α-cristobalite SiO2(101) with single silanols (one OH per surface Si) at 4.9 per nm², reaction O-Cu(acac)* + H2O → O-Cu(OH)* + Hacac (co-reactant's ligand exchange; following O-H* + Cu(acac)2 → O-Cu(acac)* + Hacac; the grafted Cu is bonded to one O of the surface), 1.63 nm² cell by rev-vdW-DF2//r2SCAN+rVV10 (remark: r2SCAN+rVV10 missed its lab check on barriers; a higher saddle may lie on the way; the saddle may be that of another motion) => activation energy with respect to the adsorbed reactant 1.07 eV, E_TS relative to separated reactants 0.34 eV, reverse activation energy from the adsorbed products 0.11 eV, overall energy barrier including desorption (largest rise from any state to a later one) 1.67 eV
Ge(111), with one H on each top Ge atom, etch step (*Ge)3Ge(OCH3) + HCl(g) → (*Ge)2GeCl(OCH3) + *GeH (HCl breaking the Ge-Ge back bond), 1.25 nm² cell by HSE06-D3(BJ)//r2SCAN+rVV10 (remark: r2SCAN+rVV10 missed its lab check on barriers) => reaction barrier with respect to the adsorbed reactant 2.08 eV, transition state energy with respect to the separated reactants 1.61 eV, barrier height for the reverse reaction 1.37 eV
2×1-reconstructed Si(001), otherwise H-terminated, reaction SiH3Cl(g) → SiH2Cl* + H* (dissociative adsorption) at neighbouring atoms of two dimers in one row (bare Si and bare Si), 2.36 nm² cell by r2SCAN+rVV10 (remark: this method missed its lab check on barriers; a barrierless path may exist) => activation energy with respect to the adsorbed reactant 0.06 eV, E_TS relative to separated reactants -0.27 eV, reverse activation barrier E_a(rev) 2.25 eV, energetic span of the reaction path (largest rise from any state to a later one) 0.06 eV
(0001) surface of β-Si3N4 terminated by NH2 (6.0 nm⁻²) and NH (6.0 nm⁻²), etch step (*N)2(*NH)SiCl + HF(g) → (*N)2SiClF···*NH2 (HF adding across the Si-N back bond (to *NH)), 1.50 nm² cell by rev-vdW-DF2//r2SCAN+rVV10 (remark: r2SCAN+rVV10 missed its lab check on barriers; a higher saddle may lie on the way) => reaction barrier measured from the adsorbed initial state 1.53 eV